## substitutional C on the Si site at the C54-TiSi2(111)/Si(001) interface, 2D concentration of 1.12×10¹⁴ atoms per cm²
r²SCAN results
remark: another sort of site lies lower; a lone dopant may differ; an idealized interface; this method failed its lab check
electron barrier: 0.33 eV
hole barrier: 0.45 eV

## F-43m AlAs(110) on F-43m GaAs(110)
r²SCAN+rVV10 results
work of separation: 1.84 J/m²
shortest distance across: 2.45 Å
interface dipole: -0.10 eV